Task: estimate the r²SCAN+U result for rhombohedral O12 Rh2 W3 in R3̄.
Answer: volume 17.1 Å³/atom

Task: estimate the DFT (r2SCAN) result for orthorhombic K1 O6 W2 in Cmmm.
Answer: volume 14.4 Å³/atom

Q: What does r²SCAN+U give for triclinic Fe5 H9 O49 Pb1 S12 in P1?
A: The volume is 12.5 Å³/atom.

Task: estimate the DFT (r2SCAN) result for orthorhombic Al2 Ba1 Zn3 in Cmcm.
Answer: volume 20.4 Å³/atom

Q: What does DFT (r2SCAN) give for tetragonal H4 Li1 Y1 in P4̄2c?
A: The volume is 11.0 Å³/atom.

Q: What does DFT (r2SCAN) give for rhombohedral N6 O3 Zr8 in R3̄m?
A: The volume is 12.2 Å³/atom.

Task: estimate the DFT-PBEsol result for tetragonal Mg5 Pt4 Rh2 Sn1 in P4/mmm.
Answer: volume 15.5 Å³/atom

Task: estimate the DFT (r2SCAN) result for monoclinic Ca1 Hf2 N3 in C2/m.
Answer: volume 12.3 Å³/atom

Q: What does HSEsol give for triclinic Bi8 Cl48 Cu1 K23 in P1?
A: The volume is 31.1 Å³/atom.

Task: estimate the DFT (r2SCAN) result for monoclinic Ga1 Mo6 N2 Ni3 in P2₁.
Answer: volume 12.3 Å³/atom

Task: estimate the DFT (r2SCAN) result for orthorhombic ordered Hf₀.₅Zr₀.₅O₂ in Pmma.
Answer: volume 14.2 Å³/atom

Task: estimate the HSEsol result for Cd3ZnTe4 in P-43m.
Answer: volume 32.4 Å³/atom

Q: What does DFT (r2SCAN) give for Li2Cu2SiTe3Se in Pnma?
A: The volume is 23.6 Å³/atom.

Task: estimate the DFT (r2SCAN) result for trigonal Be2 Mg1 O8 P2 in P3̄c1.
Answer: volume 10.1 Å³/atom

Task: estimate the DFT (r2SCAN) result for tetragonal Hf1 In2 Os1 Zr1 in I4mm.
Answer: volume 20.8 Å³/atom

Task: estimate the r²SCAN+D4 result for cubic SbN (antimony nitride) in P2₁3.
Answer: volume 17.4 Å³/atom